crystal	case	theory	remark	segregation energy from the same sort of site in bulk CoSi2 (negative if bound) (most stable site) [eV]
S on the Co site at the Σ11 (113)[1$\bar{1}$0] symmetric tilt grain boundary of fluorite-structured CoSi$_{2}$	segregant areal density 1.07 nm^-2	r2SCAN	not checked against measurements	-0.77